Calculated properties

crystal & case & functional & remark & quadrupole coupling C_Q of ⁶⁷Zn [MHz] & field-gradient asymmetry η \\
\hline
amorphous InGaZnO4 of low density (4.75 g/cm³) & Zn atom (bonded to 4 O at 1.89 to 2.08 Å), defect-free, quenched sample 3 & r2SCAN & such values missed their lab check; a learned potential made the glass; the sign means little, as η is near 1 & -21.4 & 0.95 \\